{"formula": "bare (111)-oriented nickel surface", "case": "ordered monolayer of the thiol C18H38S (R-SH → RS* + ½ H2, R = octadecyl), coverage 5.5 molecules nm⁻², 2 per surface cell", "xc": "BEEF-vdW on rev-vdW-DF2 geometries", "remark": "not checked against measurements", "energy of reaction per attached molecule starting from the unfunctionalised substrate and the gas (negative if downhill) [eV]": -2.27, "WF of the uncoated surface [eV]": 5.27}
{"formula": "bare (111)-oriented iridium surface", "case": "ordered monolayer of the alcohol C10H5F17O (R-OH → RO* + ½ H2, R = 1H,1H,2H,2H-perfluorodecyl), coverage 2.62 molecules nm⁻², 1 per surface cell", "xc": "BEEF-vdW on rev-vdW-DF2 geometries", "remark": "not checked against measurements; a thicker slab probably binds a little more strongly", "energy of reaction per attached molecule starting from the unfunctionalised substrate and the gas (negative if downhill) [eV]": -0.37}
{"formula": "bare θ-TaN(0001), ending in Ta", "case": "ordered monolayer of the phosphonic acid C18H39O3P (R-PO(OH)2 → RPO3H* + ½ H2, R = octadecyl), 3.84 molecules per nm², 2 per cell", "xc": "BEEF-vdW on rev-vdW-DF2 geometries", "remark": "not checked against measurements; the uncoated surface has a lower, rebuilt form; a head's P has sunk onto the metal, so it's no plain phosphonate; a packing that reacted further is lower, so the layer may not last; a proton has passed between the heads, so the equation gives their average form", "energy of reaction per attached molecule starting from the unfunctionalised substrate and the gas (negative if downhill) [eV]": -3.93}
{"formula": "bare WC(0001), ending in W", "case": "ordered monolayer of the thiol C12H26S (R-SH → RS* + ½ H2, R = dodecyl), coverage 5.47 molecules nm⁻², 2 per surface cell", "xc": "BEEF-vdW on rev-vdW-DF2 geometries", "remark": "not checked against measurements", "energy of reaction per attached molecule starting from the unfunctionalised substrate and the gas (negative if downhill) [eV]": -2.31, "WF of the uncoated surface [eV]": 5.09}
{"formula": "clean (110) facet of RuAl", "case": "ordered monolayer of the thiol C11H22S (R-SH → RS* + ½ H2, R = undec-10-enyl), coverage 3.19 molecules nm⁻², 2 per surface cell", "xc": "rev-vdW-DF2", "remark": "not checked against measurements; r2SCAN+rVV10's magnetism here may be an artefact", "energy of reaction per attached molecule starting from the unfunctionalised substrate and the gas (negative if downhill) [eV]": -2.88, "area-normalised energy of reaction between the uncoated substrate and the vapour (negative when exothermic) [eV/nm²]": -9.2, "WF of the uncoated surface [eV]": 4.97}
{"formula": "bare CoSi2(111), ending in a Si-Co-Si trilayer", "case": "ordered monolayer of the carboxylic acid C9H18O2 (R-COOH → RCOO* + ½ H2, R = octyl), 4.1 molecules per nm², 2 per cell", "xc": "rev-vdW-DF2", "remark": "not checked against measurements", "energy of reaction per attached molecule starting from the unfunctionalised substrate and the gas (negative if downhill) [eV]": -1.85, "area-normalised energy of reaction between the uncoated substrate and the vapour (negative when exothermic) [eV/nm²]": -7.6, "WF of the uncoated surface [eV]": 5.32}
{"formula": "bare MgO(100)", "case": "ordered monolayer of the sulfonic acid C10H5F17O3S (R-SO3H → RSO3* + H*, R = 1H,1H,2H,2H-perfluorodecyl, H* on a surface anion), 3.25 molecules per nm², 2 per cell", "xc": "BEEF-vdW on rev-vdW-DF2 geometries", "remark": "not checked against measurements", "energy of reaction per attached molecule starting from the unfunctionalised substrate and the gas (negative if downhill) [eV]": -2.71}
{"formula": "bare Rh(111)", "case": "ordered monolayer of the alcohol C4H10O (R-OH → RO* + ½ H2, R = butyl), 4.02 molecules per nm², 1 per cell", "xc": "rev-vdW-DF2", "remark": "not checked against measurements", "energy of reaction per attached molecule starting from the unfunctionalised substrate and the gas (negative if downhill) [eV]": -0.62, "area-normalised energy of reaction between the uncoated substrate and the vapour (negative when exothermic) [eV/nm²]": -2.5, "WF of the uncoated surface [eV]": 5.46}
{"formula": "pristine α-Al2O3(0001)", "case": "ordered monolayer of the phosphonic acid C7H9O3P (R-PO(OH)2 → RPO3H* + H*, R = benzyl, H* on a surface anion), coverage 5.11 molecules nm⁻², 2 per surface cell", "xc": "optB88-vdW on rev-vdW-DF2 geometries", "remark": "not checked against measurements; protons moved, so the layer isn't quite the equation's product; the molecules pull a cation off the surface, and may etch it", "energy of reaction per attached molecule starting from the unfunctionalised substrate and the gas (negative if downhill) [eV]": -3.78}
{"formula": "unpassivated (0001) face of hexagonal La2O3", "case": "ordered monolayer of the phosphonic acid C6H7O3P (R-PO(OH)2 → RPO3H* + H*, R = phenyl, H* on a surface anion), coverage 2.99 molecules nm⁻², 2 per surface cell", "xc": "r2SCAN+rVV10 on rev-vdW-DF2 geometries", "remark": "not checked against measurements; protons moved, so the layer isn't quite the equation's product; includes a rearrangement of the surface", "energy of reaction per attached molecule starting from the unfunctionalised substrate and the gas (negative if downhill) [eV]": -4.28}
{"formula": "bare (111)-oriented gold surface", "case": "ordered monolayer of the phosphonic acid C12H24F3O3P (R-PO(OH)2 → RPO3H* + ½ H2, R = 12,12,12-trifluorododecyl), coverage 3.43 molecules nm⁻², 1 per surface cell", "xc": "BEEF-vdW on rev-vdW-DF2 geometries", "remark": "not checked against measurements; without the herringbone reconstruction", "energy of reaction per attached molecule starting from the unfunctionalised substrate and the gas (negative if downhill) [eV]": -0.88, "WF of the uncoated surface [eV]": 5.35}
{"formula": "bare monoclinic ZrO2(-111)", "case": "ordered monolayer of the phosphonic acid C6H6F9O3P (R-PO(OH)2 → RPO3H* + H*, R = 1H,1H,2H,2H-perfluorohexyl, H* on a surface anion), 2.25 molecules per nm², 1 per cell", "xc": "optB88-vdW on rev-vdW-DF2 geometries", "remark": "not checked against measurements; protons moved, so the layer isn't quite the equation's product", "energy of reaction per attached molecule starting from the unfunctionalised substrate and the gas (negative if downhill) [eV]": -4.16}
{"formula": "bare (110)-oriented tantalum surface", "case": "ordered monolayer of the carboxylic acid C12H22O2 (R-COOH → RCOO* + ½ H2, R = undec-10-enyl), coverage 5.21 molecules nm⁻², 2 per surface cell", "xc": "rev-vdW-DF2", "remark": "not checked against measurements; a carboxylate has bent over, and binds through its carbon too", "energy of reaction per attached molecule starting from the unfunctionalised substrate and the gas (negative if downhill) [eV]": -3.92, "area-normalised energy of reaction between the uncoated substrate and the vapour (negative when exothermic) [eV/nm²]": -20.4}
{"formula": "clean rutile TiO2(110)", "case": "ordered monolayer of the thiol C6H5F9S (R-SH → RS* + H*, R = 1H,1H,2H,2H-perfluorohexyl, H* on a surface anion), coverage 2.09 molecules nm⁻², 2 per surface cell", "xc": "r2SCAN+rVV10 on rev-vdW-DF2 geometries", "remark": "not checked against measurements; sensitive to the slab's thickness", "energy of reaction per attached molecule starting from the unfunctionalised substrate and the gas (negative if downhill) [eV]": -1.57}
{"formula": "bare (111)-oriented aluminum surface", "case": "ordered monolayer of the phosphonic acid C7H9O3P (R-PO(OH)2 → RPO3H* + ½ H2, R = benzyl), coverage 4.84 molecules nm⁻², 2 per surface cell", "xc": "r2SCAN+rVV10 on rev-vdW-DF2 geometries", "remark": "not checked against measurements; a thicker slab binds a little more weakly", "energy of reaction per attached molecule starting from the unfunctionalised substrate and the gas (negative if downhill) [eV]": -2.69}
{"formula": "bare Ru(10-10)", "case": "ordered monolayer of the amine C6H7N (R-NH2 → RNH2*, R = phenyl), 3.49 molecules per nm², 2 per cell", "xc": "rev-vdW-DF2", "remark": "not checked against measurements; a ring has leant over, and binds through its carbons", "energy of reaction per attached molecule starting from the unfunctionalised substrate and the gas (negative if downhill) [eV]": -1.70, "area-normalised energy of reaction between the uncoated substrate and the vapour (negative when exothermic) [eV/nm²]": -5.9}